Simulation summary

scalar-relativistic PBE0 predicts that a single gas-phase pair of neutral C and As atoms (zero of energy at infinitely separated atoms, lowest electronic state obtained) (remark: not checked against measurements) has an interaction energy (0.125 Å apart) of 9439.6 eV, an interaction energy (0.15 Å apart) of 6802.5 eV, an interaction energy (0.2 Å apart) of 3868.4 eV, an interaction energy (0.25 Å apart) of 2430.2 eV, an interaction energy (0.3 Å apart) of 1649.3 eV and an interaction energy (0.35 Å apart) of 1160.3 eV.

HSE06 on r2SCAN geometries gives an O atom (bonded to 2 Ga and 1 Zn; 3.20 Å from the defect) at interstitial H (charge -1; as a hydroxyl; nearest metals Ga at 2.5 Å, Ga at 2.6 Å, Ga at 2.6 Å, Ga at 2.7 Å and Ga at 2.8 Å) in amorphous Ga-Zn oxide (Ga:Zn = 5:1) (remark: such values missed their lab check; a learned potential made the glass; metals trap two of the electrons, and in HSE06 such forms are almost never as stable as charge +1) a quadrupole coupling C_Q of ¹⁷O of 5.28 MHz.

r2SCAN+rVV10 predicts that the band of the antisymmetric N-H stretch of hydrogen-bonded NH2 bonded to Si (one mode per cell) on amorphous Si$_{3}$N$_{4}$ surface carrying 4.3 × 10¹⁴ NH$_{2}$/cm² and 4.3 × 10¹⁴ NH/cm² (cell area 1.2 nm²) (remark: such values missed their lab check in r2SCAN+rVV10; one small patch, and a learned potential made the glass; rough for a hydrogen-bonded group) has an anharmonic wavenumber (Morse estimate) of 3485 cm-1.

HSE06 at r2SCAN's lattice gives interstitial H in zinc-blende ZnSe (F-43m) (charge +1, C3v symmetry) a bond length H-Se (at the defect, 64-site cell, one k-point) of 1.465 Å.

HISS + transition-state theory with r2SCAN prefactors gives an O vacancy holding one H in amorphous In-Zn oxide (In:Zn = 1:2) (mean over sites) (remark: a learned potential made the glass; not checked against measurements; in r2SCAN it would probably ionise first at some sites) a log10 of the lowest-barrier hop's rate per second (charge +1, H moves among the metals, at 100 °C) of -9.6, a log10 of the lowest-barrier hop's rate per second (charge +1, H moves among the metals, at 250 °C) of -3.0 and a log10 of the lowest-barrier hop's rate per second (charge +1, H moves among the metals, at 400 °C) of 0.7.

LAK on r2SCAN geometries gives an In atom (bonded to 5 O; 2.84 Å from the defect) at interstitial H (charge -1; as H on metal; nearest metals Zn at 1.6 Å, Zn at 1.7 Å, Zn at 2.7 Å, Zn at 2.8 Å and In at 2.8 Å) in a-In-Zn-O (cation ratio In:Zn = 1:5) (remark: such values missed their lab check, which had only other elements; a learned potential made the glass; usually not the lowest form at this charge) a quadrupole coupling C_Q of ¹¹⁵In of -113 MHz.

r2SCAN+rVV10 predicts that substitutional defect N_S in an unsupported 1T-PtS$_{2}$ sheet one monolayer thick has a most stable charge with Fermi level in mid gap of 0.00 e.

r2SCAN+rVV10 gives a freestanding (111)-oriented ZrO$_{2}$ thin film 5 cation layers thick, cut from the ferroelectric orthorhombic Pca2_1 phase (P ∥ c, 4 HF(ads) per face, 46 Å² cell) (remark: not checked against measurements) an effective coordination number in cation layer 1 (counted from the polarization's positive face) of 6.5, an effective coordination number in cation layer 2 (counted from the polarization's positive face) of 6.6, an effective coordination number in cation layer 3 (counted from the polarization's positive face) of 6.6, an effective coordination number in cation layer 4 (counted from the polarization's positive face) of 6.5 and an effective coordination number in cation layer 5 (counted from the polarization's positive face) of 6.5.